monoclinic gold antimonide AuSb$_{4}$ (C2/c, No. 15) by PET-OMAD-S (machine-learned potential) => softest optical mode frequency at q = 0 (negative if unstable) 24.90 cm^-1
orthorhombic ordered LuRuGe$_{0.5}$Si$_{0.5}$ (Pmn2$_{1}$, No. 31) by PET-OMAD-S (machine-learned potential) => V/N 17.1 Å³/atom
monoclinic ordered Sn$_{0.5}$Si$_{0.125}$Ge$_{0.375}$ (Cm, No. 8), biaxially strained by +3% in the (001) plane by DFT-PBEsol => maximum first-shell bond length around silicon 2.655 Å, relative change in the (001) interplanar spacing -2.303 %
tetragonal Ba$_{2}$Hf$_{2}$N$_{3}$F$_{3}$ (P4mm, No. 99) by PET-MAD-S 1.6 (machine-learned potential) (remark: doubtful: it relaxed to a cell whose proportions differ from the given one's by over 8%) => K$_{0}$ 80 GPa